First-principles data

* Cl substituting for W at the (114)[1-10] symmetric tilt grain boundary in C11b WSi2, substituting on the most open W site, one solute atom per 0.82 nm²: r²SCAN (remark: not checked against measurements; the solute relaxes over 1 Å off that site) segregation energy from a substitutional site in bulk WSi2 (negative if bound) -1.88 eV